Simulation summary

Task: estimate the r2SCAN result for Zr4Al3C6 in P63/mmc, hexagonal (-1.5% uniaxial strain along [0001]).
Answer: a 3.357 Å, c lattice constant 32.55 Å, crystallographic density Dx 5.415 g/cc, ⟨dNN⟩ 2.162 Å, distance from carbon to the closest atom in its first coordination shell 1.938 Å and distance from carbon to the furthest atom in its first coordination sphere 2.393 Å

Task: estimate the PBE result for Sr2NbGaO6 in Fm-3m, cubic.
Answer: a 7.973 Å, crystallographic density Dx 5.686 g/cc and ⟨dNN⟩ 2.155 Å

Q: What does PBEsol give for Ruddlesden-Popper Sr2ZrO4 in I4/mmm (-2.4% uniaxial strain along [001])?
A: The a is 4.127 Å, the c lattice constant is 12.33 Å, the crystallographic density Dx is 5.225 g/cc, the ⟨dNN⟩ is 2.136 Å, the distance from strontium to the closest atom in its first coordination shell is 2.313 Å and the distance from strontium to the furthest atom in its first coordination sphere is 2.313 Å.

Task: estimate the PBEsol result for Ba3Al2TiO8 in Cm, monoclinic (+0.5% biaxial strain in the (001) plane).
Answer: a 14.35 Å, lattice parameter b 3.844 Å, c lattice constant 7.829 Å, crystallographic density Dx 5.178 g/cc, ⟨dNN⟩ 1.980 Å and distance from oxygen to the closest atom in its first coordination shell 1.765 Å